Simulation summary

| Compound | Symmetry | System | Theory | Mean atomic volume [Å³ per atom] |
|---|---|---|---|---|
| wurtzite BeS | P63mc | - | HSEsol | 14.1 |
| CdZn$_{5}$S$_{4}$Se$_{2}$ | P3m1 | at 1 GPa | LDA | 20.3 |
| MgTiRhIn | F$\bar{4}$3m | - | optB88-vdW | 17.0 |
| CsRbTeF$_{4}$Br$_{2}$ | I$\bar{4}$m2 | - | r²SCAN | 29.7 |
| ZrSSe | P6$_{3}$mc | - | HSE06+D3 | 24.9 |
| RuNiCu | P3m1 | - | optB88-vdW | 12.4 |
| ordered Mg$_{0.2}$Cd$_{0.8}$Se$_{0.2}$Te$_{0.8}$ | Imm2 | - | r²SCAN | 33.4 |
| YScV2O8 | I-4 | +0.75% biaxial strain in the (001) plane | LDA | 10.7 |
| TaSn | I4/mmm | - | SG4 | 22.0 |
| IrPtNiSi3 | R3m | - | r²SCAN+rVV10 | 14.7 |
| ordered In$_{2.5}$Ga$_{0.5}$NPAs | P1 | - | r²SCAN | 21.7 |
| TiNb3CN3 | Pm-3m | - | rMS-RPBEl | 10.6 |